Simulation summary

CuScSe2 (space group P3m1), interstitial H
functional: the study of a defect in HSE06 (on r2SCAN's structures)
defect's donor level by HSE06, below the conduction-band bottom: 0.86 eV
defect's acceptor level by HSE06, above the valence-band top: 0.71 eV
defect's deepest level by HSE06, from the nearer band edge: 0.71 eV